formula & case & theory & remark & result \\
\hline
rutile GeO2 (P42/mnm) with Ce/(Ce+Ge) = 6.25% (2.2×10²¹ cm⁻³) & neutral-dopant supercell, cell held at the pristine r2SCAN lattice, point symmetry mmm at the site, spin-orbit coupling omitted & TASK on r2SCAN geometries & not checked against measurements; another form is close in energy, and other methods may prefer it & electron–dopant scattering potential (rms matrix element × cell volume) for states 0.90 Å⁻¹ apart and 1.89 eV from the band edge 8 eV Å³ \\
Ge-substituted InN (P63mc, In-site dopant fraction 6.25%, dopant concentration 2.0×10²¹ cm⁻³) & periodic dopants in the neutral charge state, lattice vectors of the r2SCAN-relaxed undoped host, spin-orbit effects omitted & TASK on r2SCAN geometries & not checked against measurements & electron–dopant scattering potential (rms matrix element × cell volume) for states 0.55 Å⁻¹ apart and 1.44 eV from the band edge 63 eV Å³ \\
W_Ti-doped cubic SrTiO3 (Pm-3m) at 6.25% Ti-site occupancy (1.0×10^21 cm^-3) & periodic dopants in the neutral charge state, lattice vectors of the r2SCAN-relaxed undoped host, spin-orbit effects omitted & TASK on r2SCAN geometries & not checked against measurements & electron–dopant scattering potential (rms matrix element × cell volume) for states 0.80 Å⁻¹ apart and 0.09 eV from the band edge 82 eV Å³ \\
antimony-doped diamond (Fd-3m, 0.781% of C sites substituted, 1.4×10²¹ cm⁻³) & periodic dopants in the neutral charge state, lattice vectors of the r2SCAN-relaxed undoped host, spin-orbit effects omitted & r2SCAN meta-GGA & not checked against measurements & electron–dopant scattering potential (rms matrix element × cell volume) for states 0.88 Å⁻¹ apart and 0.00 eV from the band edge 51 eV Å³ \\
2H-WSe2 (space group P63/mmc) with F replacing 1% of the Se atoms (3.2×10²⁰ cm⁻³) & layered bulk, q = 0 dopants in a periodic supercell, cell fixed at the host r2SCAN+rVV10 lattice, dopant site m, spin-orbit coupling not included & TASK on r2SCAN+rVV10 geometries & not checked against measurements; another form is close in energy, and other methods may prefer it & electron–dopant scattering potential (rms matrix element × cell volume) for states 0.76 Å⁻¹ apart and 0.01 eV from the band edge 36 eV Å³ \\
InN (P63mc) with O on 2.78% of the N sites (8.9×10²⁰ cm⁻³) & periodic array of neutral dopants, at the undoped r2SCAN lattice, no spin-orbit coupling & LAK on r2SCAN geometries & not checked against measurements & electron–dopant scattering potential (rms matrix element × cell volume) for states 0.55 Å⁻¹ apart and 1.44 eV from the band edge 41 eV Å³ \\
Ge:S (Fd-3m, [S] = 6.8×10²⁰ cm⁻³, 1.56% of Ge sites) & periodic dopants in charge state q = 0, undoped lattice parameters from r2SCAN, w/o SOC, CB edge taken as E_c(L) & r2SCAN meta-GGA & not checked against measurements; its carriers are neither clearly free nor bound & electron–dopant scattering potential (rms matrix element × cell volume) for states 0.96 Å⁻¹ apart and 0.02 eV from the band edge 200 eV Å³ \\
4H-SiC (P63mc) with Se on 1.56% of the Si sites (7.6×10²⁰ cm⁻³) & periodic array of neutral dopants, site beside 4 C (quasi-cubic), at the undoped r2SCAN lattice, site symmetry 3m, no spin-orbit coupling & HSE06 on r2SCAN geometries & not checked against measurements; another form is close in energy, and other methods may prefer it & electron–dopant scattering potential (rms matrix element × cell volume) for states 1.18 Å⁻¹ apart and 0.00 eV from the band edge 12 eV Å³ \\
α-Ga2O3 (R-3c) with Ge on 6.25% of the Ga sites (2.6×10²¹ cm⁻³) & periodic array of neutral dopants, at the undoped r2SCAN lattice, no spin-orbit coupling & r2SCAN meta-GGA & not checked against measurements & electron–dopant scattering potential (rms matrix element × cell volume) for states 0.86 Å⁻¹ apart and 1.91 eV from the band edge 68 eV Å³ \\